α-cristobalite SiO2(101) with 4.9 single silanols per nm², etch step (*O)3SiF + H2O(g) + H2O(g) → (*O)2SiF(OH) + *OH + H2O(g) (H2O breaking the Si-O back bond, with a second H2O as the proton's relay), 1.63 nm² cell / r2SCAN+rVV10 / Si-O distance at the transition state (a bond that the reaction forms): 1.71 Å / O-H distance at the transition state (a bond that the reaction forms, shorter of two): 0.98 Å / O-H distance at the transition state (a bond that the reaction forms, longer of two): 1.21 Å / O-H distance at the transition state (a bond that the reaction breaks, shorter of two): 1.23 Å / O-H distance at the transition state (a bond that the reaction breaks, longer of two): 2.23 Å / silicon–oxygen separation in the transition state for the bond that breaks: 1.79 angstrom
(0001) face of beta-Si3N4 carrying 6.0 OH and 6.0 NH groups per square nanometer, etch step (*N)2(*NH)Si(OH) + H2O(g) → (*N)2Si(OH)2···*NH2 (H2O adding across the Si-N back bond (to *NH)), simulation cell of 1.50 nm² / r2SCAN+rVV10 (remark: the surface is metastable, as it has a lower form) / Si-O distance at the transition state (a bond that the reaction forms): 2.27 Å / N-H distance at the transition state (a bond that the reaction forms): 1.06 Å / oxygen–hydrogen separation in the transition state for the bond that breaks: 1.52 angstrom / lower limit for the imaginary reaction-coordinate frequency of the activated complex: 304 cm-1